{"formula": "C2 Si1", "sg": "P3m1", "xc": "HSE03", "calculated band gap [eV]": 1.95}
{"formula": "MgFeF4", "sg": "Cmmm", "xc": "PET-OMat-S (machine-learned potential)", "isotropic shear modulus μ (Hill approximation) [GPa]": 38.35, "isotropic Young's modulus in the Voigt–Reuss–Hill (VRH) scheme [GPa]": 101.0}